Computed values

crystal, symmetry, case, theory, remark, result, measured
Y2Cr2In, Cmmm, -, PBEsol, -, energy of formation 0.10 eV per atom, -
MnSeTe, -, "freestanding sheet, parallel bilayer, Se-on-Te stacking", HSE06, -, density of states within about 0.2 eV of the Fermi level 0.332 states/eV per atom; spin polarisation near the Fermi level 72.92 %; largest spin moment on one atom 3.863 μB, -
W2CoNi, I4/mmm, -, PBEsol, -, calculated band gap 0.00 eV, -
InCo₂Nd, Pmma, -, GAM, -, density of states within about 0.4 eV of the Fermi level 2.791 states/eV per atom; spin polarisation near the Fermi level 38.98 %; largest spin moment on one atom 3.354 μB, -
tin(IV) selenide, I4̄2d, -, DD-PBE0, -, onset of strong absorption (10 per μm) 2.693 eV; reflectance at 589 nm 24.06 %; refractive index at 589 nm 2.925; extinction coefficient at 589 nm 0.013; refractive index at 193 nm 1.834; extinction coefficient at 193 nm 1.648, SnSe2 (P-3m1): refractive index = 2.88 (along c)
rhombohedral potassium niobium oxide, -, -, HSE06, doubtful: two programs disagree under PBEsol, mean distance to the nearest neighbour 2.053 Å, -
PtNiNb₂, Pmm2, "(1,1) superlattice", TM, -, density of states within about 0.4 eV of the Fermi level 0.940 states/eV per atom, -
GaAlCo₄Fe₂, P4/mmm, "(1,1) superlattice", r2SCAN, -, density of states within about 0.4 eV of the Fermi level 0.417 states/eV per atom; spin polarisation near the Fermi level -10.65 %; largest spin moment on one atom 2.922 μB, -
inverse Heusler CoFe₂Ge, -, -, WC, -, volume 11.3 Å³ per atom, -
Ga₄Pt₄YLa, P4/nmm, "(2,2) superlattice", r2SCAN, -, density 11.35 g/cm³; mean distance to the nearest neighbour 2.643 Å; lattice constant a 4.199 Å; lattice constant c 21.36 Å; mean distance from La to its 16 nearest neighbours 3.332 Å; mean distance from Y to its 16 nearest neighbours 3.283 Å, -
chromium sulfide chloride, -, "freestanding sheet, bilayer, 180° twist, Cl on top of Cr", HSE06, doubtful, electron affinity 5.53 eV, -
Mn₂TaHf, P4/mmm, -, PBEsol, -, net moment 0.10 μB per atom, -
InScTe₂, R3m, -, PBEsol, -, density of states within about 0.4 eV of the Fermi level 0.244 states/eV per atom, -
PbPd₃, Pm3̄m, -, PBEsol, -, density of states within about 0.4 eV of the Fermi level 0.459 states/eV per atom, -
Sb₂SSe₂, -, "freestanding sheet, bilayer, 180° twist, Se on top of S", r²SCAN+D3(BJ), -, binding energy of the two layers 0.317 J/m², -
Cu₂Al₂Rh, P4/n, "(2,2) superlattice", PBEsol, -, volume 13.0 Å³ per atom, -
WMoBC₂, Imm2, "(3,3) superlattice", PBEsol, -, calculated band gap 0.00 eV, -
Bi₂PbSnO₄Cl₂, Amm2, -, LAK, -, energy of formation -1.54 eV per atom, -
Sr4Pt2AuZn, P-6m2, -, HSE06, -, calculated band gap 0.00 eV, -
WVO₄, Pmn2₁, "(2,2) superlattice", r2SCAN, -, mean distance from W to its 6 nearest neighbours 1.996 Å, -
Ni₂Pt₄CoMnFe₄, P4mm, "(2,2) superlattice", HSE06, doubtful: it includes the strain energy of another functional's geometry, energy of formation -0.37 eV per atom, -
NbTaK₂O₆, R3m, "(2,2) superlattice", r2SCAN, -, volume 12.8 Å³ per atom, -
ordered Al₀.₅Ga₀.₅N, P3m1, "(1,1) superlattice", DD-RSH-CAM, -, calculated band gap 4.91 eV, -
PtTiSi₂, Cmcm, -, HSEsol, -, volume 14.9 Å³ per atom, -